Computed values

[PBE] Li5BrCl4 (No. 160): density = 1.99 g/cm³, energy above competing phases = 21 meV/atom, cohesive energy = 3.31 eV/atom